wurtzite GaN [P63mc], Hg on Ga's site, charge 0, spin 1/2, about Cs symmetry, nucleus: Ga with 4 N at 1.93 to 1.94 Å, 1.94 Å from the atom with the most spin, mean of 2 alike by HSE06 hybrid DFT (remark: the isotropic part lacks core polarization) => gallium-69 contact hyperfine constant -88.0 MHz, anisotropic part (A∥ − a_iso)/2 of the ⁶⁹Ga hyperfine interaction 0.89 MHz